Calculated properties

| formula | space group | system | theory | E_f [eV per atom] |
|---|---|---|---|---|
| TbAl2Si2 | P-3m1, no. 164 | - | r²SCAN | -0.4 |
| Zr3TiO8 | Fmm2 | no spin | r²SCAN | -3.6 |